Computed values

Formula & Symmetry & Case & Method & Remark & Result \\
\hline
Cs$_{5}$CuSb$_{2}$ & R$\bar{3}$m & - & hybrid DFT (HSE06) & - & directionally averaged hole effective mass (harmonic mean) 0.887 mₑ \\
LiTaSe$_{3}$ & R3c & - & DFT (LDA) & doubtful: it includes the strain energy of another functional's geometry & formation energy per atom -0.78 eV/atom \\
D022 VNi3 & I4/mmm & +1.5% biaxial strain in the (001) plane & hybrid DFT (HSE06) & - & N(E) within ~0.2 eV of E$_{F}$ 0.358 states/eV per atom; average band velocity magnitude at E$_{F}$ 4.600 10⁵ m/s; total energy per atom referenced to zero strain 4.975 meV/atom; average in-plane stress (tensile positive) 4.807 GPa \\
SnGe$_{6}$Pb & R3m & - & DFT (r2SCAN) & without LO-TO splitting & ω$_{max}$(Γ) 264 cm^-1 \\
CdTiTeO6 & P312 & on the lattice of MgTiTeO6 & DFT-PBEsol & - & low-frequency dielectric constant 17.0 \\
Cs2Na2OAt2 & I4/mmm & - & hybrid DFT (HSE06) & - & formation energy per atom -1.38 eV/atom \\
ScAl2N3 & I-4m2 & at 5 GPa & WC & - & calculated band gap E$_{g}$ 2.29 eV \\
tetragonal YC2 & I4/mmm & -2% biaxial strain in the (001) plane & HISS & - & minimum optical phonon frequency ω$_{min}$ at the Γ point (imaginary modes negative) 374.1 cm^-1 \\